S-substituted reconstructed clean monoclinic HfO$_2$(001), with 2.8 S per nm² on O sites, recoil ejection of S from the surface, kick along the outward normal to the S atom, which has 2 S-Hf bonds to the surface and is outermost, 1.06 nm² cell at 0 K, one trajectory after a recoil of 8.662 eV | r²SCAN molecular dynamics | normal kinetic energy of the S atom at 7.59 fs 7.73 eV | normal kinetic energy of the S atom at 15.97 fs 5.71 eV | normal kinetic energy of the S atom at 24.22 fs 3.92 eV | normal kinetic energy of the S atom at 36.74 fs 2.22 eV | normal kinetic energy of the S atom at 53.17 fs 1.40 eV | normal kinetic energy of the S atom at 71.17 fs 0.98 eV